| Compound | Symmetry | Case | experiment | Functional | Computed band gap [eV] |
|---|---|---|---|---|---|
| GeSi3 | Cmcm | -2.25% biaxial strain in the (001) plane, other dimensions held | - | r2SCAN meta-GGA | 0.46 |
| SnHfO3 | R3m | - | - | r²SCAN-L | 2.95 |
| SrO2 | Cmcm | -3% uniaxial strain parallel to [100] | - | DFT (PBEsol) | 2.52 |
| rutile SnO2 | P4_2/mnm | ε_biax = +1.2% in the (110) plane | SnO2 (P42/mnm): band gap 3.7 eV (n-type) | Hartree-Fock | 11.76 |
| Ra2LaAsO6 | Fm-3m | - | - | B1WC | 5.24 |
| VAu | Cmmm | - | - | PBEsol+DMFT | 0.00 |
| Cs4TlF5 | I4 | - | - | DD-PBE0 | 7.72 |
| Al5P4As | R3m | - | - | B1WC | 2.10 |
| Sc2NO | C2/m | - | - | WC | 0.00 |
| chalcopyrite MgGeAs2 | - | - | - | r2SCAN meta-GGA | 1.22 |
| ZrNbGe2Sb2 | P4mm | -2% biaxial strain in the (001) plane | - | r2SCAN meta-GGA | 0.00 |
| KNa2CuO2 | I4/mmm | - | - | HSE06 hybrid DFT | 3.28 |
| Rb2VI3F | Immm | on the lattice of K2VI3F | - | DFT (PBEsol) | 0.00 |
| YTeBr | Pmmn | -1% biaxial strain in the (001) plane | - | evGW0@PBEsol | 2.38 |
| CdSiF6 | R-3 | +1% biaxial strain in the (10-10) plane | - | HSE06 hybrid DFT | 7.43 |
| AgCuAl2O4 | P-6m2 | +1% equibiaxial strain in (0001), other strain components zero | - | vdW-DF-cx | 1.14 |